Simulation summary

## wurtzite Zn0.67Mg0.33O(0001) sandwiched between short-circuited Mo-terminated MoN(0001) electrodes, 8 cation planes thick, ordered alloy with zigzag chains of the rarer cation, NiAs-type MoN strained to fit the film, single domain, at the interface that the polarization points toward
r2SCAN+rVV10 results
remark: not checked against measurements; an interface reacted; the film reconstructed here
areal density of Mg(film)–Mo(electrode) contacts: 14.7 per nm²
shortest distance from a film magnesium atom to an electrode molybdenum atom: 2.79 Å
average Mg(film)–Mo(electrode) contact distance: 3.21 Å